DFT results

formula	symmetry	theory	G_Hill [GPa]	polycrystalline Young's modulus (Hill) [GPa]	c11 [GPa]	c12 [GPa]	c13 [GPa]	c33 [GPa]
CdMg2SeTe2	I-4m2	PET-OMAD-S (machine-learned potential)	12.24	33.22	60.01	25.40	33.89	44.91
Co7Al2	P-3m1	PET-OMat-S (machine-learned potential)	61.56	165.6	313.4	132.2	91.53	345.9